PBEsol run on In2Ga2P3As [Pm], Pb substituting for In (site 1 of 4), 1 in 8 (remark: doubtful) finished: net spin magnetic moment per cell = 0.301 Bohr magnetons, largest atomic spin magnetic moment = 0.045 Bohr magnetons
PBEsol run on SnCu4Au [F-43m], neutral V(Au) center, supercell size: 24 atoms, reference: pure elements (remark: doubtful) finished: defect formation enthalpy ΔHf = 0.9 eV
optPBE-vdW run on NiMnSTe [R3m], neutral Ni(S) center, supercell size: 28 atoms, reference: pure elements (remark: doubtful: it includes the strain energy of another functional's geometry) finished: defect formation enthalpy ΔHf = 2.5 eV
r2SCAN run on RuMo2Ti2(110) surface [I4/mmm], 4.4 Å thick film finished: surface energy σ = 2.7 J/m²
PBEsol run on PdCs2F4 [P4/mmm], Sr(Cs) center, site fraction 1/8 finished: substitution energy = -2.1 eV
r2SCAN run on Zn4CaGe3 [P4/mmm], neutral V(Ge) center (8-fold site), 32 atoms/cell finished: mean radial displacement of the defect's first coordination shell (positive outward) = -0.273 Å, max. displacement of host atoms = 0.274 Å
HSE06 run on CoHfSi2(001) surface [Cmcm], 5.8 Å thick film finished: work function Φ = 4.5 eV
PBEsol run on AlAgNiTa [F-43m], Co(Ni) center, site fraction 1/8 finished: density of electronic states g(E) within roughly 0.4 eV on either side of the Fermi level = 0.516 states/eV per atom
WC run on vanadium digermanide (VGe2) [I4/mmm], (100) face, 6.5 Å thick film (remark: doubtful: it includes the strain energy of another functional's geometry) finished: surface energy σ = 2.0 J/m²
SevenNet-l3i5 (machine-learned potential) run on Tl2Fe3S4 [C2/m], neutral Fe vacancy (site 1 of 2), 36-atom cell, from the pure elements finished: defect formation enthalpy ΔHf = 0.6 eV
r2SCAN run on AuPdSb2 [P-3m1] finished: atomic volume = 22 Å³/atom
r²SCAN+SOC run on WTa5(010) surface [Cmmm], 13.9 Å thick film finished: surface energy σ = 2.7 J/m²
r2SCAN run on Fe4DySi2 [P42/mnm] finished: magnetic moment = 1.8 Bohr magnetons per atom
r2SCAN run on InZnPt(110) surface [F-43m], 4.3 Å thick film finished: calculated band gap = 0.0 eV
r2SCAN run on AlCu4(0001) surface [P-3m1], 20.3 Å thick film (remark: doubtful) finished: work function Φ = 5.0 eV
HSE12s+SOC run on Hf2NaN3 [P-3m1] finished: calculated largest Eg near the Fermi energy = 3.038 eV, calculated energy gap between occupied and unoccupied states = 3.038 eV